DFT results

Formula; Symmetry; Theory; Remark; Result
MgCdTeSe; Cc; r²SCAN and r²SCAN+rVV10; signs depend on the cell's orientation; "lattice contribution to the linear electro-optic coefficient r23 0.64 pm/V; lattice contribution to the linear electro-optic coefficient r13 -0.62 pm/V; lattice contribution to the linear electro-optic coefficient r42 0.37 pm/V; lattice contribution to the linear electro-optic coefficient r51 -0.35 pm/V; lattice contribution to the linear electro-optic coefficient r53 0.14 pm/V; lattice contribution to the linear electro-optic coefficient r11 0.08 pm/V"
La3CuSiS7; P6_3; r²SCAN; signs depend on the cell's orientation; "lattice contribution to the linear electro-optic coefficient r33 1.04 pm/V; lattice contribution to the linear electro-optic coefficient r51 0.03 pm/V; lattice contribution to the linear electro-optic coefficient r13 0.00 pm/V; lattice contribution to the linear electro-optic coefficient r41 -0.16 pm/V"
HfOS (hafnium oxysulfide); P2_13; r²SCAN; signs depend on the cell's orientation; lattice contribution to the linear electro-optic coefficient r41 -0.99 pm/V
Cu2AlBSe4; I-4; r²SCAN; signs depend on the cell's orientation; "lattice contribution to the linear electro-optic coefficient r51 0.04 pm/V; lattice contribution to the linear electro-optic coefficient r13 -0.06 pm/V; lattice contribution to the linear electro-optic coefficient r41 0.29 pm/V; lattice contribution to the linear electro-optic coefficient r63 -0.20 pm/V"